Calculated properties

| crystal | space group | system | method | remark | apparent activation energy for a-axis diffusion by the Re vacancy mechanism at 300 °C, vacancy formation plus migration [eV] |
|---|---|---|---|---|---|
| intermetallic Al6Re | Cmcm, no. 63 | 0.2 at% Al above stoichiometry | RPBE + dilute-defect thermodynamics | the same calculation in r2SCAN missed its lab check on diffusion in compounds; a lower path may exist; may not be converged with the cell's size | 4.00 |